When BaSnS2 [P21/c, no. 14] is calculated with r²SCAN, of the electrons alone, at long wavelengths, the Δn is 0.112 and the refractive index (RI) is 2.546.

We ran DD-RSH-CAM with spin-orbit coupling on AgZnGaTe3 [C2221] and found that its theoretical band gap is 1.54 eV.

We ran r²SCAN, static, by perturbation theory on LiSb3O4I2 [P1, no. 1] and found that its static powder SHG coefficient is 15.06 pm/V and its directional maximum of static d_SHG for like polarizations is 24.71 pm/V.

When RbAg2CuTe2 [C2/m, no. 12] is calculated with r²SCAN+rVV10, the highest hole effective mass in any crystal direction is 6.95 m0, the VB1–VB2 splitting at the VBM is 0.19 eV, the closest approach in energy of the next band to the lowest conduction band in the vicinity of the CBM is 0.80 eV, the minimum VB1–VB2 splitting over states near the VBM is 0.06 eV, the mean effective mass m* of the heavier charge carrier is 0.47 m0 and the electron–hole directional contrast is 8.1.